DFT results

When the aqueous [Sr(C₂O₄)(H₂O)₆] complex (square antiprismatic, singlet, ligand bound by 2 carboxyl O; ligand, in any protonation state: oxalate) is calculated with ωB97M-V/SMD//B3LYP-D4 with no outer waters, the IAO-derived charge on the strontium atom is 1.77 e, the intrinsic atomic orbital charge on the oxalate ligand is -1.92 e, the average IAO charge per water ligand is 0.02 e and the IAO charge on the most positive H is 0.422 e.